{"formula": "Bi2InSe4", "sg": "R-3m", "xc": "LDA+SOC", "density of states within about 0.2 eV of the Fermi energy [states/eV per atom]": 0.559}
{"formula": "HfCu2P2", "sg": "C2/m", "xc": "vdW-DF3-opt2", "density of states within about 0.4 eV of the Fermi energy [states/eV per atom]": 0.160}
{"formula": "TiHfMg2P2N2", "sg": "P-1", "xc": "MACE-MPA-0 (machine-learned potential)", "ΔH_mix relative to Mg2HfTiN4 (P-1) and Mg2HfTiP4 (P-1) [meV per atom]": 418.0}
{"formula": "BaAuAl2Ge", "sg": "I4mm", "case": "Sb substituting for Ge, 1 in 5", "xc": "r²SCAN", "a [Å]": 4.501, "c-axis length [Å]": 11.30, "average distance from the dopant site to its 5 nearest neighbors [Å]": 2.915, "ΔV/V (per-atom volumes) [%]": 1.935}
{"formula": "Ga2Hf8C3N3", "sg": "P-3m1", "case": "H_i⁰, pure-element reservoirs, 48-atom supercell", "xc": "vdW-DF3-opt2", "remark": "doubtful: it includes the strain energy of another functional's geometry", "E_form [eV]": -0.1}
{"formula": "MgVGaO4", "sg": "Imma", "case": "neutral Mg vacancy, 28-atom cell", "xc": "GGA-PBEsol", "density of states within about 0.4 eV of the Fermi energy [states/eV per atom]": 0.377, "spin polarization around the Fermi energy [%]": 77.54, "total magnetization of the cell [μB]": 5.699, "max. atomic spin moment m_s [μB]": 1.087}
{"formula": "Mg3Cd2ZnTe6", "sg": "P-4m2", "case": "As substituting for Te (site 2 of 3), 1 in 24", "xc": "r²SCAN", "a [Å]": 4.531, "c-axis length [Å]": 19.36, "average distance from the dopant site to its 4 nearest neighbors [Å]": 2.611, "ΔV/V (per-atom volumes) [%]": -0.900}
{"formula": "Sn4TaS6Se4", "sg": "P3m1", "case": "In_Sn (site 2 of 4), substituted fraction x = 1/12", "xc": "r²SCAN+D3(BJ)", "a [Å]": 3.664, "c-axis length [Å]": 30.12, "average distance from the dopant site to its 6 nearest neighbors [Å]": 2.616, "ΔV/V (per-atom volumes) [%]": -0.642}
{"formula": "Pt2SnSe6", "sg": "P-31m", "case": "two-dimensional (2D) nanosheet, number of layers: 1", "xc": "r²SCAN", "electron band mass [mₑ]": 0.59}
{"formula": "TaMg2N3", "sg": "C2/c", "case": "(110) face, slab thickness = 9.9 Å", "xc": "HLE17", "EA [eV]": 3.0}
{"formula": "Sn2PbS2Se", "sg": "Cmc2_1", "case": "(110) face, slab thickness = 17.0 Å", "xc": "HISS", "remark": "doubtful: the cells may differ in a second way, such as a distortion that only some of them made, so their differences needn't come from the stated change", "calculated direct gap E_g,dir [eV]": 1.834}
{"formula": "Ta3Nb2Au", "sg": "P4/mmm", "xc": "PET-OMAD-S (machine-learned potential)", "K_0 [GPa]": 178}
{"formula": "Pd2Mg", "sg": "Pnma", "case": "(001) face, slab thickness = 4.1 Å", "xc": "r²SCAN", "surface energy [J/m^2]": 1.5}
{"formula": "WO2", "sg": "Fm-3m", "case": "(110) face, slab thickness = 5.2 Å", "xc": "r²SCAN+rVV10", "work function φ [eV]": 4.3, "lab value": "WO2 (P21/c): work function = 4.95 eV"}
{"formula": "BaSrAg2Zn2", "sg": "P-3m1", "case": "(11-20) surface, 9.2 Å film", "xc": "r²SCAN", "surface energy [J/m^2]": 0.7}
{"formula": "MgBa2SO6", "sg": "Fm-3m", "case": "(110) face, slab thickness = 5.5 Å", "xc": "HSE06@PBE", "calculated direct gap E_g,dir [eV]": 3.147}